| crystal | symmetry | case | functional | remark | result |
|---|---|---|---|---|---|
| Sigma 3 (11-1)/(-1-15)[1-10] asymmetrical tilt GB in TiN with the NaCl structure | - | - | PBEsol | not checked against measurements; a lower structure may exist | W_sep (work of separation) 2.72 J/m2 |
| N2_ads → 2 N_ads on MoSi2(112) (tetragonal, Si-terminated, N precoverage 9.7 nm⁻²) | - | periodic surface cell of 1.24 square nanometres | RPBE//rev-vdW-DF2 | the layer has a lower arrangement that the search missed; the surface itself rearranges; may include a further rebuilding of the surface | energy of the activated complex relative to the reactant in the gas phase 1.79 eV; transition-state destabilisation relative to the clean surface, both energies referenced to the gas (positive = less stable) 0.10 eV |
| beta-Si3N4 (0001) surface, 6.0 NH2/nm² + 6.0 NH/nm² | - | reaction N-Ta(NtBu)(NEt2)2* + NH3 → N-Ta(NtBu)(NH2)(NEt2)* + HNEt2 (co-reactant's ligand exchange; following N-H* + Ta(NtBu)(NEt2)3 → N-Ta(NtBu)(NEt2)2* + HNEt2; the grafted Ta is bonded to one NH of the surface), 1.50 nm² simulation cell | r²SCAN+rVV10 | - | Bader net atomic charge on the reacting Ta atom, transition state 2.58 e; Bader net atomic charge on the reacting H atom, transition state 0.49 e |
| the gas-phase dissociative electron attachment e⁻ + W(PH3) → W⁻ + PH3 | - | - | CCSD(T)//ωB97X-D3(BJ) | not checked against measurements; includes a large, rough spin-orbit shift; a ground state's spin is unsure; the neutral has a lower form | thermodynamic energy threshold E_thr at 0 K -0.23 eV |
| clean RuAl(110) slab | - | C atom (in C2H6Al; bonded to 3 H and Al) of reacted AlMe2Cl (split into C2H6Al (on Ru) and Cl (on Al and Ru)), adsorption density 1.00 nm⁻² | PBEsol ΔSCF on r²SCAN+rVV10 geometries | not checked against measurements; other products may be lower | C 1s XPS chemical shift vs. gas-phase Al(CH3)2Cl (its C bonded to 3 H and Al), corrected by adding the work function of the surface without the adsorbate -1.77 eV |
| conversion of adsorbed MoBr4 and adsorbed silicon into adsorbed MoBr3 and adsorbed SiBr on Mo(110) | - | - | harmonic transition-state theory on RPBE//rev-vdW-DF2 | the barrier may be far too high, as the path may not begin at the reactant's lowest pose; only an estimate, as no saddle converged; a reactant or product has no intact minimum | log₁₀(k_1/s⁻¹), forward step, per site with θ = 1 for each adsorbed reactant, T = 200 °C -3.4; log₁₀(k_1/s⁻¹), forward step, per site with θ = 1 for each adsorbed reactant, T = 300 °C -0.6; log₁₀(k_1/s⁻¹), forward step, per site with θ = 1 for each adsorbed reactant, T = 400 °C 1.4 |
| the gas-phase reaction Si(CH3)3(NHSi(CH3)3) + SiH3OH → Si(CH3)3(OSiH3) + Si(CH3)3(NH2) | - | second reactant: a molecular model of a lone silanol, in its smallest model; surface modeled: silica | PBE0-D3(BJ)//ωB97X-D3(BJ) | not checked against measurements | enthalpy change from reactants to products at 298 K -49.8 kJ/mol |
| gaseous Ta(NEt2)2 | - | name: bis(diethylamido)tantalum | ωB97X-D3(BJ) | - | center-to-ligand Ta-N separation 1.945 angstrom; N–Ta–N angle 133 degrees |
| Li atom inserted into amorphous Si2N2O | - | Fermi level in the centre of the gap | r²SCAN | not checked against measurements; a learned potential made the glass; the guest binds to a flaw of the glass in some cells | most stable charge state 1 e |
| amorphous Al2O3 surface with an OH density of 7.2 nm⁻² | - | reaction O-H* + B2H6 → O-B2H5* + H2, 1.11 nm² periodic slab model | optB88-vdW//r²SCAN+rVV10 | not checked against measurements; one patch of a glass that a learned potential made; other bonds change too; the slab has a lower form | reaction energy from the separated reactants to the adsorbed products -0.84 eV; energy of the separated products relative to the separated reactants -0.71 eV; product desorption energy 0.13 eV |
| a free-standing (001) film of 6 cation layers cut from polar orthorhombic (Pca21) HfO2 | - | polar axis c, 1×2 cell, with 2 × (OH⁻ added on the positive face and H⁺ added on the negative face), doped with 1 Be for Hf and 1 O vacancy per 52 Å² cell, dopants in the outermost cation layer at the polarization's negative face | one-shot HSE06 on r²SCAN+rVV10 orbitals and geometries | not checked against measurements; includes a lasting rearrangement of the host | solution energy (taking up wurtzite BeO and giving off monoclinic HfO2) -0.190 eV per Be |
| SrAu3Al2 | Pnma | r2SCAN structure, axes b < c < a | LAK + Boltzmann transport with a constant mean free path | the same calculation in r2SCAN missed its lab check | single-band carrier concentration at 295 K from the absolute value of the mean R_H 1.78 ×10²² cm⁻³; carrier Hall mobility normalised to a mean free path of 1 nm at 295 K 1.54 cm2/V·s |
| pyridine adsorbed on GaN(0001), with NH2 on three in four of the top Ga atoms and NH3 on the rest | - | molecular adsorbate, areal density 0.95 nm⁻² | r²SCAN+rVV10 | the slab has an unscreened polarization field | surface deformation energy 0.01 eV; deformation energy of the adsorbate 0.00 eV; ΔE_int of the deformed adsorbate and slab -0.53 eV; nonlocal correlation contribution to the adsorption energy (dispersion) -0.30 eV |
| clean Ru(0001) surface | - | reaction Ru(tmm)(CO)3 → C7H5O3Ru* + H* (by C-H scission; Ru(tmm)(CO)3 = tricarbonyl(trimethylenemethane)ruthenium) at a full inhibitor layer of butanethiol (bound by BuSH → C4H9S* + ½ H2; 5.7 per nm²), less one molecule per cell,, 1.57 nm² periodic slab model | optB88-vdW//r²SCAN+rVV10 | not checked against measurements | reaction energy from the separated reactants to the adsorbed products -0.02 eV |
| SiH(NH2)2⁺ + NH2 + 2e⁻ channel in electron ionization of gas-phase SiH(NH2)3 | - | - | CCSD(T)//ωB97X-D3(BJ) | not checked against measurements | thermodynamic energy threshold E_thr at 0 K 10.59 eV |
| decomposition of adsorbed SiN to N and Si adatoms over aluminum-terminated gamma-TiAl(110) | - | - | r²SCAN+rVV10//rev-vdW-DF2 | not checked against measurements; the slab's lower magnetic state isn't used | reaction energy E_rxn, non-interacting separate adsorbates -0.17 eV |